Compound; Case; Theory; Remark; Stable charge state q at EF = EV (amorphous La2O3) [e]; Charge state of lowest formation energy at the conduction band minimum of amorphous La2O3 [e]
O vacancy in the vicinity of the a-SiO2/a-La2O3 interface; 2.9 Å deep in the a-La2O3 layer measured from interface 2, bonded to 4 La; TASK; "one site in one model; shallow levels aren't counted; includes a wider rearrangement of the stack; a lower structure may be missing"; 2; 0.00
an O vacancy near the interface of amorphous La2O3 on amorphous HfO2; 1.3 Å into the amorphous HfO2 from interface 1, at a site bonded to 3 Hf + 1 La; HSE06 hybrid DFT; "one site in one model; shallow levels aren't counted; the defect moves or rebonds away from this site; a lower structure may be missing"; 2; -2